Calculated properties

compound & symmetry & system & theory & remark & result \\
\hline
MoTaW$_{2}$ & Immm, no. 71 & - & r2SCAN+SOC & - & DOS near E$_{F}$ (about ±0.4 eV) 0.402 states/eV per atom \\
Rh4Cu5 & I4/mmm & neutral Cu-on-Rh antisite, 27-atom cell & MS1 & - & DOS near E$_{F}$ (about ±0.4 eV) 0.998 states/eV per atom \\
ScSeTe & Cmcm, no. 63 & substitutional P on the Te site (PTe), P doping level: 12.5% & rMS-RPBEl & - & DOS near E$_{F}$ (about ±0.4 eV) 0.187 states/eV per atom \\
Pt$_{2}$Te$_{3}$ & C2/m, no. 12 & - & r2SCAN+rVV10 & - & DOS near E$_{F}$ (about ±0.4 eV) 0.309 states/eV per atom \\
SSe$_{5}$Sn$_{5}$ & C2/m, no. 12 & - & HSE06 & - & DOS near E$_{F}$ (about ±0.4 eV) 0.346 states/eV per atom \\
YSc7 & Fm-3m & neutral Sc vacancy (next to 10 Sc and 2 Y), 32-atom cell & PBEsol & - & DOS near E$_{F}$ (about ±0.4 eV) 1.801 states/eV per atom \\
Hf4TaSe10 & C2/m & neutral H interstitial, 30-atom cell & r2SCAN+rVV10 & - & DOS near E$_{F}$ (about ±0.4 eV) 0.197 states/eV per atom \\
V3Al & Pm-3n & Re substituting for Al, 12.5% Re & r2SCAN+SOC & - & DOS near E$_{F}$ (about ±0.4 eV) 1.272 states/eV per atom \\
rhombohedral CuLaO$_{3}$ & - & substitutional Zn on the Cu site (ZnCu), 1 out of 8 & PBEsol & - & DOS near E$_{F}$ (about ±0.4 eV) 0.259 states/eV per atom \\
As$_{2}$CoU & P4/nmm, no. 129 & substitutional La on the U site (LaU), 1 out of 8 & PBEsol & doubtful & DOS near E$_{F}$ (about ±0.4 eV) 1.488 states/eV per atom; DOS spin polarization near E$_{F}$ 42.98 %; net magnetic moment of the simulation cell (spin only) 14.12 μB; maximum local spin moment 1.341 μB \\
Ti2Co3Ni4Al5 & P4mm & Li substituting for Ni (site 3 of 4), 25% Li & r2SCAN & - & DOS near E$_{F}$ (about ±0.4 eV) 0.546 states/eV per atom; DOS spin polarization near E$_{F}$ 14.28 %; net magnetic moment of the simulation cell (spin only) 1.857 μB; maximum local spin moment 0.878 μB \\
CS$_{2}$SeY$_{4}$ & P2/m, no. 10 & - & r2SCAN+SOC & - & DOS near E$_{F}$ (about ±0.4 eV) 0.274 states/eV per atom \\
AlCuNi$_{2}$ & R-3m, no. 166 & - & PBEsol & - & DOS near E$_{F}$ (about ±0.4 eV) 1.040 states/eV per atom; DOS spin polarization near E$_{F}$ -16.91 %; G$_{VRH}$ 71.10 GPa; isotropic Young's modulus in the Voigt–Reuss–Hill (VRH) scheme 187.2 GPa; stiffness matrix element C11 270.7 GPa; stiffness matrix element C12 125.1 GPa \\
Co5Ag2Cu & P3m1 & - & r2SCAN & - & DOS near E$_{F}$ (about ±0.4 eV) 0.628 states/eV per atom; DOS spin polarization near E$_{F}$ -59.70 %; maximum local spin moment 2.034 μB \\
BaO$_{8}$P$_{2}$Sc & P-3m1, no. 164 & neutral interstitial H (H$_{i}$), 36-atom host supercell & r2SCAN & - & DOS near E$_{F}$ (about ±0.4 eV) 0.566 states/eV per atom \\
NbO$_{4}$V & I-4m2, no. 119 & substitutional S on the O site (S$_{O}$) (next to 1 Nb and 2 V), 1 out of 20 & r2SCAN & doubtful: the average over energy may be far from the value at the Fermi level itself, and can even change the other way & DOS near E$_{F}$ (about ±0.4 eV) 0.281 states/eV per atom \\
MgNi$_{2}$O$_{6}$Sb & R3, no. 146 & substitutional Cd on the Ni site (CdNi) (site 2 of 2), 1 out of 8 & BEEF-vdW & - & DOS near E$_{F}$ (about ±0.4 eV) 0.226 states/eV per atom; DOS spin polarization near E$_{F}$ 77.90 %; net magnetic moment of the simulation cell (spin only) 10 μB; maximum local spin moment 1.377 μB \\
Al$_{4}$Rh$_{3}$Ru & Pmmm, no. 47 & - & rev-vdW-DF2 & - & DOS near E$_{F}$ (about ±0.4 eV) 0.196 states/eV per atom \\
hexagonal B$_{2}$Mg & - & substitutional Co on the Mg site (CoMg), 1 out of 8 & r2SCAN & - & DOS near E$_{F}$ (about ±0.4 eV) 0.220 states/eV per atom \\
Ga$_{5}$InN$_{5}$Sb & P3m1, no. 156 & neutral Ga vacancy (VGa) (site 3 of 5), 36-atom host supercell & r2SCAN+SOC & - & DOS near E$_{F}$ (about ±0.4 eV) 0.287 states/eV per atom \\
Ti13Mo13Si2C24 & P1 & middle pair & r2SCAN & - & DOS near E$_{F}$ (about ±0.4 eV) 0.124 states/eV per atom; defect–defect interaction energy (negative if attractive) -0.490 eV \\
Al$_{2}$La$_{6}$O & Fm-3m, no. 225 & neutral La antisite on the Al site (LaAl), 36-atom host supercell & HSE12 & - & DOS near E$_{F}$ (about ±0.4 eV) 0.713 states/eV per atom \\
BaPd2Sb2 & P4/nmm & As substituting for Sb (4-fold site), 1 in 12 & r2SCAN+SOC & - & DOS near E$_{F}$ (about ±0.4 eV) 0.501 states/eV per atom \\
SSb$_{3}$Sc$_{5}$ & P6$_{3}$/mcm, no. 193 & substitutional In on the Sc site (InSc) (8-fold site), In doping level: 3.33% & MS0 & - & DOS near E$_{F}$ (about ±0.4 eV) 0.641 states/eV per atom \\
γ-TiAl & P4/mmm & - & PBEsol & - & DOS near E$_{F}$ (about ±0.4 eV) 0.896 states/eV per atom \\
Co$_{2}$FeMnNi$_{8}$ & P-31m, no. 162 & - & WC & - & DOS near E$_{F}$ (about ±0.4 eV) 1.236 states/eV per atom; DOS spin polarization near E$_{F}$ -39.56 %; maximum local spin moment 2.832 μB \\
Al$_{6}$IrNi$_{4}$Pt & P1, no. 1 & substitutional Hg on the Al site (HgAl) (site 4 of 6), 1 out of 18 & r2SCAN & - & DOS near E$_{F}$ (about ±0.4 eV) 0.375 states/eV per atom \\
LaIrAl2 & R3m & Ni substituting for Al (site 2 of 2), 1 in 16 & WC & - & DOS near E$_{F}$ (about ±0.4 eV) 0.663 states/eV per atom \\
HfPdTe$_{4}$ & P-3m1, no. 164 & substitutional I on the Te site (ITe) (next to 3 Pd), 1 out of 16 & LDA (VWN) & - & DOS near E$_{F}$ (about ±0.4 eV) 0.491 states/eV per atom \\
RhPdBi4 & P4/mmm & - & HSE06 & - & DOS near E$_{F}$ (about ±0.4 eV) 0.443 states/eV per atom; G$_{VRH}$ 26.02 GPa; isotropic Young's modulus in the Voigt–Reuss–Hill (VRH) scheme 71.08 GPa; stiffness matrix element C11 123.2 GPa; stiffness matrix element C12 81.74 GPa; stiffness matrix element C13 62.70 GPa \\
Cr$_{5}$V$_{3}$ & Im-3m, no. 229 & - & HSE06 & - & DOS near E$_{F}$ (about ±0.4 eV) 0.546 states/eV per atom \\
Zr3Ti3SiAs2 & P31m & - & PBEsol & - & DOS near E$_{F}$ (about ±0.4 eV) 0.572 states/eV per atom \\